Task: estimate the rev-vdW-DF2 result for Al(CH2CHCH2)(CH3)2 on Al/Co-terminated CoAl(110) (remark: this method missed its lab check on binding energies; a bond is so stretched that an adsorbate may be little more than its pieces; some starts fell apart, so it may be short-lived).
Answer: adsorption Gibbs free energy ΔG_ads(T, p) at T = 200 °C and p = 10 Pa, harmonic approximation -1.31 eV, adsorption Gibbs free energy ΔG_ads(T, p) at T = 300 °C and p = 10 Pa, harmonic approximation -1.02 eV and adsorption Gibbs free energy ΔG_ads(T, p) at T = 400 °C and p = 10 Pa, harmonic approximation -0.74 eV

Q: What does r2SCAN-D4//ωB97X-D3(BJ) give for gaseous Co(CO)⁻ (triplet, anion of: carbonylcobalt) (remark: the singlet is spin-contaminated, so the true gap is probably about twice this)?
A: The relative electronic energy of the singlet (triplet = 0) is 0.29 eV.

Task: estimate the r2SCAN+rVV10 result for single Y atom on suspended h-BN monolayer with a tetravacancy centred on one N whose 6 edge atoms are substituted by O (at the transition state for crossing the sheet).
Answer: deformation energy, E_def, of the 2D sheet 2.08 eV

Task: estimate the ωB97M-V//ωB97X-D3(BJ) result for the O-atom transfer MoO2F2(g) + CO(g) → MoOF2(g) + CO2(g) (remark: this method missed its lab check on transition metals' reaction enthalpies).
Answer: 298 K reaction enthalpy 58.4 kJ/mol, reaction Gibbs energy Δ_rG at 100 °C and 1 bar 52.3 kJ/mol, reaction Gibbs energy Δ_rG at 200 °C and 1 bar 50.9 kJ/mol, reaction Gibbs energy Δ_rG at 300 °C and 1 bar 49.6 kJ/mol and reaction Gibbs energy Δ_rG at 400 °C and 1 bar 48.3 kJ/mol

Q: What does ωB97M-V//r2SCAN+rVV10 give for B2H6 adsorbed on hydroxylated m-ZrO2(-111), 4.5 bridging OH nm⁻² (coverage 0.75 per nm², reacted: 1 of its B on 1 O, 1 of its H on 1 Zr, 1 of its B on 1 Zr, rearranged, and in the adsorbate 1 B-H bond opened, and in the surface 1 Zr-O bond opened and 1 Zr-O bond formed) (remark: not checked against measurements; other products may be lower)?
A: The reactive adsorption energy from the gas (negative if exothermic) is -1.31 eV.

Task: estimate the PBE0-D3(BJ) on r2SCAN+rVV10 geometries result for the reaction Si-OH + H2O → Si-OH + H2O of one molecule with one Si-OH bond in amorphous SiO2 with one OH group to six Si (modelled as Si36O75H6) (at one 1.61 Å bond picked as typical, with the attacked Si bonded to 4 O, and the leaving O to 1 H and 1 Si at an angle of 127° to the bond) (remark: the glass is a bond-switching model).
Answer: theoretical zone-center band gap of the bare supercell before adding the molecule 8.20 eV, theoretical Γ-point band gap of the supercell in the pre-reaction complex 7.59 eV, theoretical gamma-point energy gap of the simulation cell at the TS geometry 7.62 eV and theoretical zone-centre energy gap of the cell at the product geometry 8.20 eV

Task: estimate the r2SCAN-D4//ωB97X-D3(BJ) result for gaseous YF (name: yttrium monofluoride).
Answer: adiabatic IP 6.19 eV

Task: estimate the optB88-vdW//rev-vdW-DF2 result for the surface reaction CH2C(O)CHC(CH2)O* + O* ⟶ CH2C(O)CHC(CH)O* + OH* on the Rh(211) slab (remark: not checked against measurements).
Answer: reaction energy with each species adsorbed separately -0.11 eV